Computed values

* rearranged OH-terminated amorphous Ta2O5 after adsorption of 1.6 HCl/nm², A = 1.27 nm² per surface cell: r2SCAN+rVV10 (remark: from a provisional projection; one patch of a glass that a learned potential made; the starting surface has a lower form) mean ICOHP of the intact back bonds to Ta before the modification (surface O bonded to 1 H of the added atoms) -6.59 eV, mean ICOHP of the intact back bonds to Ta after the modification (surface O bonded to 1 H of the added atoms) -4.23 eV